Computed values

Compound & Symmetry & Case & Theory & Remark & Formation energy [eV per atom] & measured \\
\hline
tetragonal LaPdSi & #109 & - & PBEsol & - & -0.95 & - \\
monoclinic Lu$_2$Sc$_2$HfN$_4$ & #8 & - & OFR2 & doubtful: it includes the strain energy of another functional's geometry & -1.84 & - \\
orthorhombic KPbBr$_3$ (potassium lead tribromide) & #63 & - & r2SCAN+D3(BJ) & - & -1.64 & - \\
monoclinic SrLaO$_4$ & #12 & - & SevenNet-l3i5 (machine-learned potential) & - & -2.36 & - \\
Cs2Rb2OBr2 & I4/mmm & - & MACE-MPA-0 (machine-learned potential) & - & -1.56 & - \\
Pt4AgCu5 & P4/mmm & - & PET-MAD-S 1.6 (machine-learned potential) & - & -0.12 & - \\
trigonal Pb$_2$SnSTe$_2$ & #164 & - & LDA & doubtful: it includes the strain energy of another functional's geometry & -0.40 & - \\
orthorhombic ordered Mo$_{0.5}$W$_{0.5}$Te$_2$ & #31 & - & rev-vdW-DF2 & doubtful: it includes the strain energy of another functional's geometry & -0.08 & - \\
monoclinic Zn$_2$Sn$_2$P$_3$Sb & #5 & - & HSE06 & - & -0.20 & - \\
monoclinic Sn$_2$GeSe$_4$ & #12 & - & PBEsol & - & -0.32 & - \\
cubic ZrCu$_4$Al & #216 & - & r²SCAN & - & -0.21 & - \\
trigonal Mg$_4$SiGeO$_8$ & #156 & - & r²SCAN & - & -2.75 & - \\
monoclinic W$_2$Mo$_3$S$_9$Se & #8 & isolated sheet, 1 layer & r²SCAN & doubtful: it includes the strain energy of another functional's geometry & -0.92 & - \\
monoclinic Sr$_2$AlGeAs & #11 & - & HSE06 & - & -0.78 & - \\
tetragonal ordered LaGa$_{0.8}$Al$_{0.2}$ & #123 & - & MACE-MPA-0 (machine-learned potential) & - & -0.54 & - \\
orthorhombic MoAs$_2$ (molybdenum diarsenide) & #36 & - & MS1 & doubtful: it includes the strain energy of another functional's geometry & -0.24 & - \\
MnFePt2Ni8 & C2/m & - & PBEsol & - & -0.10 & - \\
rhombohedral RbPdF$_6$ & #166 & - & vdW-DF3-opt1 & doubtful: it includes the strain energy of another functional's geometry & -1.69 & - \\
trigonal RaCd$_2$Sb$_2$ & #164 & - & PBEsol & - & -0.48 & - \\
orthorhombic BaSr$_2$TaN$_3$ & #38 & - & HSE06 & - & -0.92 & - \\
monoclinic Sb$_2$STe$_2$ & #6 & - & MACE-MPA-0+D3(BJ) (machine-learned potential) & - & -0.19 & - \\
triclinic Ca$_{10}$N$_4$Se$_3$S & #1 & - & vdW-DF3-opt2 & - & -1.46 & - \\
tetragonal ZnBr$_2$ (zinc(II) bromide) & #122 & - & PBEsol & - & -1.01 & ZnBr2 (I41/acd): formation enthalpy -77 kcal/mol (298 K) \\
MgScCu2 & Fm-3m & - & PBEsol & - & -0.20 & - \\
tetragonal Na$_2$BaSiSe$_4$ & #121 & - & PET-OMat-S+D3(BJ) (machine-learned potential) & - & -1.18 & - \\
Sn2SeTe & Pmc21 & - & RPA@r2SCAN & - & -0.35 & - \\
SrPtAs2 & Cmcm & - & PBEsol & - & -0.84 & - \\
GeBiTe3 & C2/m & - & PET-OMat-S (machine-learned potential) & - & -0.12 & - \\
monoclinic LaScZn$_8$Ga$_4$ & #12 & - & r²SCAN & - & -0.29 & - \\
tetragonal Y$_3$PSb$_2$ & #139 & - & PBEsol & - & -1.31 & - \\
Ca4Ag2BiSbS8 & C2/m & - & HSE06 & - & -1.19 & - \\
rhombohedral MgCdHg$_2$Te$_4$ & #160 & - & r2SCAN+SOC & doubtful: it includes the strain energy of another functional's geometry & -0.51 & - \\